Simulation summary

When the reaction O-H* + Ru(EtCp)2 → O-Ru(EtCp)* + EtCpH (Ru(EtCp)2 = bis(ethylcyclopentadienyl)ruthenium) at a full inhibitor layer of (tert-butyl)(dimethylamino)dimethylsilane (bound by SiMe2(tBu)(NMe2) + H* → SiC6H15* + C2H7N; 2.1 per nm²) on amorphous SiO2 with 4.1 OH per 100 Å² of surface (1.45 nm² of surface per supercell) is calculated with rev-vdW-DF2//r2SCAN+rVV10 (remark: not checked against measurements; an unconfirmed saddle; one patch of a glass that a learned potential made; the slab has a lower form), the ΔE_TS (vs. separated reactants) is 1.64 eV and the energy barrier with respect to the adsorbed state is 2.41 eV.
When the reaction Ru(tmm)(CO)3 → C7H5O3Ru* + H* (by C-H scission; Ru(tmm)(CO)3 = tricarbonyl(trimethylenemethane)ruthenium) at a full inhibitor layer of aniline (bound by aniline → aniline*; 1.3 per nm²) on bare (111) face of iridium (1.59 nm² of surface per supercell) is calculated with rev-vdW-DF2//r2SCAN+rVV10 (remark: not checked against measurements; other bonds change too), the ΔE_TS (vs. separated reactants) is -2.44 eV, the E_TS(inhibited) − E_TS(uninhibited), each at its best site is -0.15 eV and the ΔE, separated reactants → adsorbed products is -2.94 eV.
When the reaction [C6H6N]* + Ru(cymene)(chd) → [C6H6N]Ru(cymene)* + chd (Ru(cymene)(chd) = (1,3-cyclohexadiene)(p-cymene)ruthenium) at a full inhibitor layer of aniline (bound by aniline → C6H6N* + ½ H2; 4.5 per nm²), less one molecule per cell, on TiN(100) (clean surface) (1.78 nm² supercell, gas pressure 10 Pa) is calculated with transition-state theory on r2SCAN+rVV10 (remark: not checked against measurements; a spectator ligand has slipped on or left its metal; an unconfirmed saddle; its electronic state is in doubt; with estimated vibrations), the Arrhenius E_a of the reaction from the adsorbed state at 250 °C is 2.61 eV, the log10 of the forward prefactor in s⁻¹ at 250 °C, with the adsorbed state as the initial state is 12.6 and the log10 of the surface reaction rate constant relative to the adsorbed state, k in s⁻¹, T = 250 °C is -12.5.
When H2 adsorbed on a full inhibitor layer of butylphosphonic acid (bound by BuPO3H2 + OH* → PC4H10O3* + H2O; 1.4 per nm²) on amorphous WO3 with 4.1 OH/nm² (model of the native oxide on W) (1.46 nm² of surface per supercell) is calculated with transition-state theory on ωB97M-V//r2SCAN+rVV10 (remark: r2SCAN+rVV10 missed its lab check on layers' densities and losses; one patch of a glass that a learned potential made), the log10 of the rate constant for non-dissociative desorption in s⁻¹ at 450 °C is 13.1.